Compound; Case; Method; Remark; Result
gaseous PdCl; name: palladium monochloride; CCSD(T)//ωB97X-D3(BJ); not checked against measurements; "vertical ionization energy 9.82 eV; adiabatic ionization energy 9.77 eV; vertical electron affinity 2.08 eV; adiabatic electron affinity 2.07 eV; anion vertical detachment energy 2.12 eV"
gaseous AlF3(SMe2); name: (dimethyl sulfide)trifluoroaluminium; ωB97M-V//ωB97X-D3(BJ); not checked against measurements; "vertical ionization energy 11.04 eV; adiabatic ionization energy (the cation is in loosely held pieces) 9.55 eV; adiabatic electron affinity (the anion is in loosely held pieces) 0.86 eV"
gaseous GeH(NH2)2; name: diamidohydridogermanium; PBE0-D3(BJ)//ωB97X-D3(BJ); not checked against measurements; "vertical ionization energy 7.37 eV; adiabatic ionization energy 6.30 eV; vertical electron affinity 0.47 eV; adiabatic electron affinity 1.31 eV; anion vertical detachment energy 2.23 eV"
gaseous FeOBr2; name: dibromooxoiron; r2SCAN-D4//ωB97X-D3(BJ); not checked against measurements; "vertical ionization energy 9.83 eV; adiabatic ionization energy (the cation is rearranged) 9.92 eV; vertical electron affinity 3.25 eV; adiabatic electron affinity 3.58 eV; anion vertical detachment energy 4.08 eV"
gaseous IrCp(SMe2); name: (cyclopentadienyl)(dimethyl sulfide)iridium; PBE0-D3(BJ)//ωB97X-D3(BJ); "not checked against measurements; a ground state's spin is unsure"; "vertical ionization energy 6.13 eV; adiabatic ionization energy 5.80 eV; vertical electron affinity 0.01 eV; adiabatic electron affinity 0.61 eV"
gaseous Sc(MeCp); name: (methylcyclopentadienyl)scandium; ωB97M-V//ωB97X-D3(BJ); not checked against measurements; "vertical ionization energy 5.29 eV; adiabatic ionization energy 5.26 eV; vertical electron affinity 0.58 eV; adiabatic electron affinity 0.67 eV; anion vertical detachment energy 0.66 eV"
gaseous BClI2; name: chlorodiiodoborane; r2SCAN-D4//ωB97X-D3(BJ); this method's mean absolute error is over its lab check's limit; vertical ionization energy 9.15 eV
gaseous IrBr2; name: iridium dibromide; B2GP-PLYP-D3(BJ)//ωB97X-D3(BJ); not checked against measurements; "vertical ionization energy 9.51 eV; vertical electron affinity 3.05 eV; adiabatic electron affinity 3.16 eV; anion vertical detachment energy 3.29 eV"